Calculated properties

ωB97M-V//ωB97X-D3(BJ) gives gaseous Bi(NH2)2 (name: diamidobismuth) a Bi 6p share of the orbital emptied by vertical ionization of 80 %, a N 2p share of the orbital emptied by vertical ionization of 15 % and a root-mean-square radius of the orbital emptied by vertical ionization of 1.9 Å.

transition-state theory on HSE06-D3(BJ)//r2SCAN+rVV10 gives the reaction O-H* + CoCp2 → O-Co(C5H5)* + CpH (CoCp2 = bis(cyclopentadienyl)cobalt) on methylated a-SiO<sub>2</sub> (SiOCH model) with 2.8 Si-CH<sub>3</sub> and 1.4 OH per nm² (1.45 nm² cell, gas at 10 Pa) (remark: r2SCAN+rVV10 missed its lab check on sticking probabilities; a spin crossing wasn't calculated; its electronic state is in doubt; one patch of a glass that a learned potential made; the slab may have a lower form) a Arrhenius activation energy of the reaction from the adsorbed state (250 °C) of 1.05 eV, a log10 of the rate constant of the reaction from the adsorbed state in s⁻¹ (250 °C) of 2.8, a log10 of the reverse rate constant in s⁻¹ (250 °C) of 8.3 and a log10 of the reaction probability per collision (250 °C) of -8.3.

r2SCAN+rVV10 gives SiHMe3 adsorbed on fluorinated β-Ga2O3(010), with 2.9 terminal F and 8.7 bridging F per nm² (coverage 0.73 per nm², intact) (remark: not checked against measurements; the surface is metastable, as it has a lower form; at best metastable, as a reacted form is lower in r2SCAN+rVV10) an adsorption energy (negative if bound) of -1.20 eV.

DD-PBE0 on HSE06 geometries predicts that a Cr substitutional on Ga in IGZO [P2/m] (Ga and Zn ordered in rows, charge +2, spin 1/2, about Cs symmetry, nucleus: Zn with 4 O at 1.95 to 2.02 Å, 3.31 Å from the atom with the most spin, mean of 2 alike) (remark: the isotropic part lacks core polarization) has an isotropic ⁶⁷Zn hyperfine coupling a of 2.97 MHz and an axial ⁶⁷Zn hyperfine coupling b (A∥ = a + 2b) of 0.24 MHz.

transition-state theory on r2SCAN-D4//PBE0-D3(BJ) gives the gas-phase reaction Cr(hfac)3 + H2O → Cr(OH)(hfac)2 + Hhfac (hfac: hexafluoroacetylacetonato) (remark: not checked against measurements; the saddle lies below the separated products; the barrier from the reactants' complex may be much higher) a log10 of the rate per molecule in s⁻¹ under 100 Pa of the co-reactant (200 °C) of -8.2, a log10 of the rate per molecule in s⁻¹ under 100 Pa of the co-reactant (300 °C) of -6.2 and a log10 of the rate per molecule in s⁻¹ under 100 Pa of the co-reactant (400 °C) of -4.9.

ωB97X-D3(BJ) gives gaseous W(CO)3(NH3) (name: amminetricarbonyltungsten) a largest C-W-N angle of 157 degrees.

r2SCAN + Boltzmann transport with a constant mean free path gives Pd<sub>3</sub>As [I-4] (r2SCAN structure) (remark: this method missed its lab check; the mean Hall coefficient's sign depends on the scattering that is assumed; the bands' parts of the mean Hall coefficient nearly cancel, so unequal scattering could change even its sign; so anisotropic that a polycrystal's value can lie far from the mean) an ordinary weak-field Hall coefficient at 295 K (negative if electron-like) (field along a) of 0.302 ×10⁻¹⁰ m³/C, an ordinary weak-field Hall coefficient at 295 K (negative if electron-like) (field along c) of -5.83 ×10⁻¹⁰ m³/C and an ordinary weak-field Hall coefficient at 295 K (negative if electron-like) (averaged over directions) of -1.74 ×10⁻¹⁰ m³/C.

LAK gives HgPd<sub>5</sub>Se [P4/mmm] (r2SCAN structure) a ballistic conductance per area (across the (001) plane) of 0.264 ×10¹⁵ S/m², a ballistic conductance per area (across the (100) plane) of 0.293 ×10¹⁵ S/m², a ballistic conductance per area (across the (110) plane) of 0.303 ×10¹⁵ S/m², a ballistic conductance per area (across the (101) plane) of 0.304 ×10¹⁵ S/m² and a ballistic conductance per area (across the (111) plane) of 0.303 ×10¹⁵ S/m².

ωB97M-V/SMD//B3LYP-D4 predicts that the cleavage of the Ge–O bond by H<sub>3</sub>PO<sub>4</sub> in water for the Ge(OH)<sub>3</sub>-OSiH<sub>3</sub> cluster model of oxidized SiGe (3 further explicit waters, etchant at 1 mol/L, associative path) (remark: this method missed its lab check) has a gas-phase electronic part of the Gibbs energy barrier at 25 °C of -93.9 kJ/mol, a continuum solvation part of the Gibbs energy barrier at 25 °C of 57.5 kJ/mol, a zero-point part of the Gibbs energy barrier at 25 °C of 7.8 kJ/mol, a thermal enthalpy part of the Gibbs energy barrier at 25 °C of -7.3 kJ/mol and an entropic (-TΔS) part of the Gibbs energy barrier at 25 °C of 74.8 kJ/mol.

DD-PBE0 on r2SCAN geometries predicts that an extra Ru atom in organosilicate glass (SiCOH) whose bridges are one-quarter CH<sub>2</sub> (mean over cells' lowest sites) (remark: not checked against measurements; the glass is a bond-switching model) has a transition level above valence band (+2/+1) of 2.15 eV.

r2SCAN+rVV10 gives polar orthorhombic (Pca21) Hf0.5Zr0.5O2 with Se on 3.12% of the anion sites (stress-free, one quasi-random Hf16Zr16O62Se2 cell, single domain, axis 1 the long one and 3 along the polarization as counted from fluorite) (remark: not checked against measurements) a piezoelectric constant d33 of -3.3 pm/V, a piezoelectric constant d31 of -0.6 pm/V, a piezoelectric constant d32 of -4.4 pm/V, a piezoelectric constant d15 of -2.8 pm/V, a piezoelectric constant d24 of 8.9 pm/V and a piezoelectric constant d33,f of a clamped film (along c) of -5.07 pm/V.

r2SCAN+rVV10//rev-vdW-DF2 gives CH<sub>3</sub>CCHC(CH<sub>3</sub>)O_ads → CH<sub>3</sub>CCHCCH<sub>3</sub>_ads + O_ads on aluminum-terminated theta-phase CuAl<sub>2</sub>(001) (remark: not checked against measurements) a reaction energy (each species adsorbed separately) of -1.27 eV.

r2SCAN+rVV10 with PBEsol's Born charges and ε∞ predicts that rutile TiO<sub>2</sub> codoped with 1 Al_Ti and 1 F_O per 8 f.u. (lowest arrangement found, stress-free, space group Cm, the ideal rutile cell's axes a ≤ b, single domain at 0 K and fixed strain) (remark: this method missed its lab check; undoped rutile TiO2 comes out much too soft) has a lowest principal static permittivity of 71.0, a middle principal static permittivity of 79.6 and a highest principal static permittivity of 121.

scalar-relativistic MP2 predicts that an isolated neutral Fe–Ni atom pair (lowest electronic state found, relative to the separate atoms) (remark: not checked against measurements; far from CCSD(T), as second order isn't enough) has an interaction energy (1.1 Å apart) of 35.68 eV, an interaction energy (1.2 Å apart) of 19.78 eV and an interaction energy (1.3 Å apart) of 11.93 eV.

PBEsol + Boltzmann transport with a constant mean free path gives Al<sub>4</sub>Mo [Cm] (r2SCAN structure, axes c < a < b) (remark: not checked against measurements) a transverse orbital magnetoresistance Δρ/ρ (averaged over three axes, with field times mean free path at 100 T nm) of 1.3 %, a transverse orbital magnetoresistance Δρ/ρ (averaged over three axes, with field times mean free path at 1000 T nm) of 42 %, a longitudinal orbital magnetoresistance Δρ/ρ (averaged over three axes, with field times mean free path at 100 T nm) of 0.47 % and a longitudinal orbital magnetoresistance Δρ/ρ (averaged over three axes, with field times mean free path at 1000 T nm) of 14 %.

rev-vdW-DF2 predicts that SiClCH3 adsorbed on Si/Ti-terminated Ti5Si3(0001) (remark: this method missed its lab check; the program warned about an electronic state; some starts fell apart, so it may be short-lived) has a formation energy (against CH4(g), SiH4(g), HCl(g) and H2(g)) of -2.37 eV.

RPBE//rev-vdW-DF2 gives the surface reaction HCOOH_ads → CHOH_ads + O_ads on Rh(111) with 6.0 × 10¹⁴ cm⁻² of preadsorbed CO (1.01 nm² cell) (remark: not checked against measurements) a reaction energy (each species adsorbed separately) of 1.00 eV.

hybrid DFT (HSE06) gives a missing O atom in zirconium silicate [I4<sub>1</sub>/amd] (charge -1, spin 1/2, about Cs symmetry, nucleus: O with 1 Si at 1.61 Å and 2 Zr at 2.20 to 2.21 Å, 2.21 Å from the atom with the most spin, mean of 2 alike) a principal ¹⁷O hyperfine value (smallest in size) of 0.69 MHz, a principal ¹⁷O hyperfine value (middle in size) of 6.84 MHz, a principal ¹⁷O hyperfine value (largest in size) of 7.20 MHz and a core-polarization part of the isotropic ¹⁷O hyperfine coupling of 0.92 MHz.

rev-vdW-DF2 gives the elementary step AlH<sub>2</sub>F* → AlHF* + H* at the Al/Ni-terminated (110) surface of NiAl a Al-H distance in the transition state (breaking bond) of 2.55 Å, a magnitude of the transition state's imaginary frequency (rigid slab) of 295 cm-1, a net Bader charge on the adsorbate in the transition state of -0.13 e and a zero-point correction to the forward barrier of -0.06 eV.

r2SCAN+rVV10 predicts that the reaction Sn* + HfCl4(g) → [1 Hf in Sn's place]* + SnCl4(g) at a top Sn atom (originally bonded to 5 O) on uncovered (110) surface of SnO<sub>2</sub> in the rutile structure (1.29 nm² cell) (remark: not checked against measurements; sensitive to the slab's thickness) has a reaction energy of the conversion of -0.98 eV.

PBEsol + a wind-force scattering model predicts that the jump of one host Y atom into a neighboring Y vacancy in YSi [Cmcm] (3.54 Å jump with fractional vector 0, 0.28, -0.5) (remark: the same calculation in r2SCAN missed its lab check; its sign is often wrong in transition metals) has an electron-wind coefficient K, the wind's effective charge times the resistivity (negative if pushed along the electron flow) (current along the jump) of -108 μΩ cm.

r2SCAN with a full core hole gives an O atom (neighbours Ga at 1.83 Å (which has 4 O), Zn at 1.95 Å (4 O), In at 2.21 Å (6 O), Zn at 2.26 Å (4 O); 2.95 Å from the defect) at an O vacancy (charge 0; the missing O was bonded to 1 In, 1 Ga and 1 Zn; nearest metals Ga at 1.6 Å, Zn at 1.8 Å, In at 2.0 Å, Zn at 3.4 Å and Ga at 3.5 Å) in amorphous In-Ga-Zn oxide (In:Ga:Zn = 1:2:1) (1 eV broadening, energy scale calibrated to ZnO's measured peak) (remark: such values missed their lab check; a learned potential made the glass) an onset of the O K-edge absorption (where the cross-section reaches 0.25 Mb) of 532.11 eV, a centroid of the O K-edge absorption (over 528 to 548 eV) of 538.64 eV, a peak energy of the O K-edge absorption (1st of 4 peaks) of 533.6 eV, a peak energy of the O K-edge absorption (2nd of 4 peaks) of 535.3 eV, a peak energy of the O K-edge absorption (3rd of 4 peaks) of 537.7 eV and a peak energy of the O K-edge absorption (4th of 4 peaks) of 539.5 eV.

PBE0-D3(BJ)//ωB97X-D3(BJ) predicts that the gas-phase dissociative ionization e⁻ + Al(MeCp)Me → AlMe⁺ + MeCp + 2 e⁻ (remark: not checked against measurements) has a thermochemical threshold energy at 0 K of 9.71 eV.

TASK on r2SCAN+rVV10 geometries gives 2H-phase MoS<sub>2</sub> (P63/mmc) with 2.08% As-for-S substitution (dopant concentration 7.7×10²⁰ cm⁻³) (bulk layered crystal, periodic array of neutral dopants, at the undoped r2SCAN+rVV10 lattice, no spin-orbit coupling) (remark: the same calculation in HSE06 missed its lab check; the band edge that is followed isn't the host's outermost in this method) a calculated change in the band gap on doping (between the host-like band edges) of -0.074 eV.